compound; system; functional; remark; result
net reaction MoCl₄(g) + 2H₂(g) = Mo(s) + 4HCl(g); -; ωB97M(2) with measured sublimation enthalpies; the same calculation in ωB97M-V missed its lab check; reaction enthalpy at 298 K -0.36 eV
Si3Ge (P-4m2) with In on 6.25% of the Ge sites (7.5×10²⁰ cm⁻³); ordered alloy, periodic array of neutral dopants, at the undoped r2SCAN lattice, no spin-orbit coupling; TASK on r2SCAN geometries; not checked against measurements; Fermi level below the valence band edge (undoped host with as many holes in jellium) 0.317 eV
amorphous In-Ga-Zn oxide (In:Ga:Zn = 1:2:1); Ga atom (bonded to 5 O at 1.86 to 2.00 Å), defect-free, quenched sample 3; DFT-r2SCAN; "such values missed their lab check; a learned potential made the glass"; "quadrupole coupling C_Q of ⁷¹Ga 14.2 MHz; field-gradient asymmetry η 0.38"
aqueous cleavage of the Si-O bond of Si(OSi(OH)3)F2-OSi(OH)3 (a cluster model of SiO2) by H3PO4; 3 further explicit waters, etchant at 1 mol/L, associative path; ωB97M-V/SMD//B3LYP-D4; "this method missed its lab check; the change with temperature is unreliable"; "Gibbs energy barrier at 80 °C (largest rise from the reactants or any minimum reached first) 64.1 kJ/mol; log10 of the Eyring rate per bond in s⁻¹ (80 °C, 1 mol/L of etchant) 3.4; Gibbs energy barrier at 160 °C (largest rise from the reactants or any minimum reached first) 82.6 kJ/mol; log10 of the Eyring rate per bond in s⁻¹ (160 °C, 1 mol/L of etchant) 3.0"
free-standing (110) slab of monoclinic (P21/c) HfO₂ with 8 cation layers; with 1 × (O added as a peroxide) on each face per 38 Å² cell; one-shot HSE06 on r2SCAN+rVV10 orbitals and geometries; not checked against measurements; "surface energy (mean of both faces, relative to the crystal and free O2 at 0 K) 1.7 J/m²; energy relative to the bulk monoclinic (P21/c) phase and free O2 at 0 K 494.0 meV per cation; energy change from the bare film (per O added as a peroxide, taking up O2, negative if favorable) 0.370 eV; change in ionisation energy from the bare film (from the bulk band edge, mean of both faces) 0.43 eV"
an isolated pair of neutral Ru and Ag atoms; lowest electronic state found; scalar-relativistic r2SCAN; -; highest occupied orbital energy (2.4 Å apart) -4.24 eV
4H-SiC; Si_C-C_Si pair, 4H polytype, charge 0, Cs symmetry, local vibrational mode: the 2nd highest of 4, mostly of atoms other than the defect's C and Si, in a phonon gap; RPBE at r2SCAN's lattice; its lab check passed, but had no case like this; harmonic wavenumber 721 cm-1
amorphous In-Ga-Zn-O (In:Ga:Zn = 2:3:1); "O atom (bonded to 3 In; 3.62 Å from the defect) at an O vacancy (charge +2; the missing O was bonded to 1 In and 2 Ga; nearest metals In at 2.1 Å, Ga at 2.3 Å, Ga at 2.5 Å, Ga at 2.6 Å and Ga at 3.5 Å)"; DFT-r2SCAN; "not checked against measurements; a learned potential made the glass; without the cell's charged background, about 0.2 eV higher per unit of positive charge; with the core hole its sign may differ"; "initial-state O 1s binding-energy shift (relative to its element's mean in the defect-free film) -0.40 eV; initial-state O 1s binding-energy shift (relative to the same atom without the defect) 0.03 eV"
HfCl₂(OH)₄²⁻ (aq); octahedral, singlet; ωB97M-V/SMD//B3LYP-D4 with 12 explicit outer waters; -; total intrinsic atomic orbital charge on the outer waters -0.49 e
Pca21-phase Hf₀.₅Zr₀.₅O₂ doped with 6.25% Y and 6.25% Gd (cation-site basis) and containing 3.12% compensating O vacancies (O-site basis); stress-free, one quasi-random Hf14Zr14Y2Gd2O62 cell, single domain, axis 1 the long one and 3 along the polarization as counted from fluorite; DFT (LDA); not checked against measurements; "piezoelectric constant d33 -2.1 pm/V; piezoelectric constant d31 4.1 pm/V; piezoelectric constant d32 -3.8 pm/V; piezoelectric constant d15 4.6 pm/V; piezoelectric constant d24 13.5 pm/V; piezoelectric constant d33,f of a clamped film (along c) -2.12 pm/V"
Cl on O's site in amorphous InGaZnO4; charge -1, as a chloride ion, with two electrons trapped near it, with Cl bonded to Zn at 2.26 Å, Zn at 2.38 Å; DFT-r2SCAN; "a learned potential made the glass; in a larger cell the conduction band may take its electrons"; "highest harmonic wavenumber of the defect's atoms, with the host held 269 cm-1; Bader charge of that Cl -0.65 e"
otherwise H-passivated Ge(001)-(2×1) surface; "band of the bend of GeH bonded to two Ge (the higher in wavenumber of 2 such; one mode per cell) at the reacting site after the step GeH3* → GeH* + H2(g) (at the two atoms of one dimer (Ge-GeH3 and Ge-H)), 2.6 nm² cell"; r2SCAN+rVV10; the product may have lower forms; "harmonic wavenumber 625 cm-1; harmonic wavenumber with D in place of H 445 cm-1"